Calculated properties

YCuF2Cl2 in P4mm, tetragonal by vdW-DF-cx => mean electron effective mass 0.41 electron masses
InScN2 in P3m1, trigonal by WC => theoretical band gap 0.5 eV
monoclinic hafnium molybdate in C2/c, monoclinic, +2% (001) biaxial strain by HSE06@PBE => theoretical band gap 4.7 eV
TaNbCo4 in P-6m2, hexagonal by DFT-PBE => net magnetic moment 0.2 μB per atom
LiNbO3-type lithium tantalate, +0.5% (0001) biaxial strain by DFT-PBE => strain normal to the (0001) plane -0.295 %
Hg2ZnTe3 in Imm2 by DFT (LDA) => bulk modulus 50 GPa
FeB-type titanium monosilicide, +2% (100) biaxial strain by DFT (LDA) => density of states within about 0.2 eV of the Fermi level 0.302 states/eV per atom, energy relative to the unstrained cell 10.61 meV/atom, mean in-plane stress, positive in tension 5.850 GPa
CoPd3 in P4/mmm, tetragonal by DFT-r2SCAN => theoretical band gap 0.0 eV